amorphous InGaZnO4 of low density (5.24 g/cm³), In atom (neighbours O at 2.05, 2.10, 2.11, 2.13 and 2.14 Å; nearest metal In at 3.19 Å; 3.24 Å from the defect) at interstitial H (charge 0; as H on metal; nearest metals Zn at 1.8 Å, Ga at 3.1 Å, Zn at 3.2 Å, In at 3.2 Å and In at 3.3 Å)
functional: r²SCAN
remark: a learned potential made the glass; this method's Ga and In couplings were 30 to 70% too small in two measured radicals; the isotropic part lacks core polarization; this form is never the stable one in HSE06
Fermi contact term for ¹¹⁵In: -32.4 MHz
¹¹⁵In A-tensor principal value (smallest by absolute value): -30.6 MHz
principal ¹¹⁵In hyperfine coupling constant of intermediate magnitude: -32.1 MHz
principal hyperfine parameter A<sub>ii</sub> of ¹¹⁵In (largest in magnitude): -34.5 MHz